DFT results

Within PBEsol ΔSCF on r²SCAN+rVV10 geometries, a surface Al atom (bonded to 8 Ni and 6 Al; 2.1 Å below the surface's top heavy atom; one of 8 alike) of NiAl(110) (clean surface) (remark: its lab check passed, but had no case like this) is found to have a core-level Al 2p3/2 binding-energy shift (relative to the substrate's own line) of -0.15 eV.

A surface Al atom (bonded to H and 3 O; 0.5 Å above the adsorbate-free surface's top heavy atom) beside reacted SiH3(NiPr2) (split into C6H16NSi (on Al and O) and H (on Al)) on clean α-Al$_2$O$_3$(0001) surface (coverage 0.73 per nm²) was studied in PBEsol ΔSCF on r²SCAN+rVV10 geometries (remark: its lab check passed, but had no case like this; other products may be lower), where its core-level Al 2p3/2 binding-energy shift (relative to the substrate's own line) equals -1.09 eV.